Computed values

Compound & Space group & Theory & max. longitudinal piezo coefficient e [C/m²] & Largest longitudinal piezoelectric modulus d [pC/N] & Largest shear piezoelectric modulus d [pC/N] & Hydrostatic charge coefficient dh (absolute value) [pC/N] & max. longitudinal piezo voltage constant g [mV m/N] & max. coupling kt² [%] \\
\hline
CaAs2S4 & P1 & r2SCAN+rVV10 and r2SCAN & 0.85 & 23.0 & 53.8 & 17.7 & 134 & 7.8 \\